DFT results

GW (G0W0@PBE) predicts that KNaH2O2 in Pm has a calculated lowest direct band-gap energy E_dir of 5.662 eV. HSE06@PBE predicts that MoSSe in #156 has a calculated lowest direct band-gap energy E_dir of 1.383 eV. HSE gives Ag2TaNbO6 in #146 (under biaxial strain of +3% in the (0001) plane, other dimensions fixed) a calculated lowest direct band-gap energy E_dir of 3.753 eV. GGA-PBE predicts that BeZnSe2 in #156 (+4.5% shear deformation between [1-100] and [0001]) has a calculated lowest direct band-gap energy E_dir of 2.083 eV. HSE06@PBE gives GeSiS4 in #82 (ε_biax = -1% in the (001) plane) a calculated lowest direct band-gap energy E_dir of 3.704 eV. revPBE predicts that PtPb3Se2Te2 in #6 (remark: doubtful: the gap is so narrow that the bands may be crossed or inverted) has a calculated lowest direct band-gap energy E_dir of 0.352 eV. GW (G0W0@PBE) gives BaTlSiH in #156 a calculated lowest direct band-gap energy E_dir of 0.287 eV. HSE predicts that Cd2Zn2SeSTe2 in #156 (using the Hg2Zn2SeSTe2 cell parameters) has a calculated lowest direct band-gap energy E_dir of 1.611 eV.